crystal, case, method, remark, result
V_O near the a-Hf0.5Zr0.5O2/a-SiO2 interface, "0.3 Å into the amorphous Hf0.5Zr0.5O2 from interface 1, total charge +1, reaction: H in the O vacancy → the vacancy + H on a nearby anion", r²SCAN, one path at one site in one model; the end is hardly a minimum; the products have a lower arrangement; not checked against measurements, activation energy of the reverse reaction 0.03 eV; ΔE_rxn 2.14 eV
"Si0.5Ge0.5(100)-(2×1), with one Cl on each dimer atom", "etch step (*Ge)SiCl3 + *Ge-Cl → *Ge-*Ge + SiCl4(g), where the two that stay were already bonded before the step (SiCl4 leaving, with a neighbour's Cl; once the site has reacted with 2 HCl), at the Si that starts bonded to Cl at 2.03, Cl at 2.03, Cl at 2.04 and Ge at 2.43 Å, whose 2.43 Å bond breaks, 1.22 nm² cell", HSE06-D3(BJ)//r²SCAN+rVV10, r2SCAN+rVV10 missed its lab check on barriers; includes the strain of a crowded layer; may include the relief of strain in an etched pit; one random arrangement of the alloy, reverse activation energy relative to the adsorbed products 0.91 eV
"unsaturated bond on a Si atom bonded to three other Si atoms, close to the interface of Al2O3 on Si(001)", "0.9 Å into the Si from interface 1, the upper (001) face of Si against Al2O3, total charge +1, reaction: Si-H + H in a bond of the channel → bare Si + H2", HISS, "one path at one site in one model; an end point may not be fully relaxed; more than one step, with one saddle converged; the path dips below its end; the same calculation in HSE06 missed its lab check", activation energy of the reverse reaction 0.03 eV
β-Si3N4(10-10) with NH2 and NH coverages of 4.5 and 4.5 nm⁻², "etch step (*N)3Si(NH2) + HF(g) + HF(g) → (*N)2SiF(NH2) + *NH + HF(g) (HF breaking the Si-N back bond, with a second HF as the proton's relay), simulation cell of 1.32 nm²", HSE06-D3(BJ)//r²SCAN+rVV10 with a CCSD(T) cluster correction, r2SCAN+rVV10 missed its lab check on barriers; a higher saddle may lie on the way; a lower path may exist; the saddle covers only a later part of the step; the saddle covers only part of the step, reverse activation energy relative to the adsorbed products 1.65 eV
(101) surface of α-cristobalite SiO2 with 4.9 F/nm², "ligand transfer F* + AlCl(CH3)2 → Cl* + AlF(CH3)2, which hands Cl to a top Si atom (originally bonded to 3 O and 1 F), surface area of 1.63 nm² per cell", ωB97M-V//r²SCAN+rVV10, r2SCAN+rVV10 missed its lab check on barriers; a higher saddle may lie on the way; the by-product is still bonded; the saddle covers only part of the step, reverse activation energy from the adsorbed products 0.21 eV
(110)-oriented Si with an otherwise H-saturated surface, "reaction AsH2* + H* → AsH* + H2(g) (elimination from an adsorbed fragment; the group's H leaves with the other site's H) at two bonded surface atoms (Si-AsH2 and Si-H), in-plane supercell area of 1.25 nm²", RPBE//r²SCAN+rVV10, not checked against measurements; a spin crossing wasn't calculated; the path's product lies well above the lowest, reverse activation energy relative to the adsorbed products 0.10 eV
AlN(10-10) surface with one NH2 on every surface Al atom and one H on every surface N atom, "etch step *Al + *NH2 + HF(g) → *Al-F + NH3(g) (HF turning NH2 into NH3), simulation cell of 0.93 nm²", RPBE//r²SCAN+rVV10, not checked against measurements; a higher saddle may lie on the way; the saddle covers only a later part of the step; the saddle covers only part of the step, reverse activation energy relative to the adsorbed products 1.48 eV
two-Si-backed N dangling-bond trap near the Si3N4-on-Si(001) interface, "0.1 Å into the Si from interface 2, total charge +1, reaction: N-H → bare N + H in a nearby bond", r²SCAN, "one path at one site in one model; the products have a lower arrangement; a carrier stays in the bands, so the reacting atoms have another charge; not checked against measurements", activation energy of the reverse reaction 0.36 eV; ΔE_rxn 2.10 eV
V_O near the a-Al2O3/a-InGaZn4O7 interface, "0.7 Å into the amorphous Al2O3 from interface 1, total charge +2, reaction: H in the O vacancy + H on a nearby anion → the vacancy + H2", HSE06, one path at one site in one model; the H2 is bound to the site; not checked against measurements, activation energy of the reverse reaction 0.58 eV
host O atom near the interface of a-HfO2 on a-InGa3Zn2O8, "4.0 Å into the amorphous InGa3Zn2O8 from interface 2, total charge +1, reaction: O-H → H on another O, sought towards the channel's middle", HSE06, one path at one site in one model; the products have a lower arrangement; not checked against measurements, activation energy of the reverse reaction 0.21 eV; ΔE_rxn 0.95 eV
bare (0001) face of alpha-phase Al2O3, "etch step (*F)2(*O)3AlF → the surface without it + AlF3(g) (AlF3 leaving; once the site has reacted with 3 HF), surface area of 1.37 nm² per cell", RPBE//r²SCAN+rVV10, not checked against measurements; it's only for a move to another site; other bonds change too; the saddle may be that of another motion, reverse activation energy from the adsorbed products 2.42 eV; overall barrier including desorption (largest rise from any state to a later one) 4.67 eV
"4H-SiC(0001), with one OH on each top Si atom", "reaction O-H* + Hf(NMe2)4 → O-Hf(NMe2)3* + HNMe2 (first ligand exchange), 0.98 nm² cell", r²SCAN+rVV10, this method missed its lab check on barriers; a barrierless path may exist; a lower path may exist; on the hexagonally stacked one of this polytype's two terraces; other bonds change too, reverse activation energy from the adsorbed products 1.20 eV